First-principles data

1. Li4Fe4S4Te3Se (P3m1): r2SCAN (remark: doubtful: it includes the strain energy of another functional's geometry) energy of mixing from LiFeSSe and LiFeSTe in the P3m1 structure -3.482 meV/atom